* Li5InO4 (Pbca, #61): hybrid DFT (HSE06) average volume per atom 10.2 Å3/atom
* La4GaTe3 (Pm-3m): r2SCAN+rVV10 average volume per atom 33.1 Å3/atom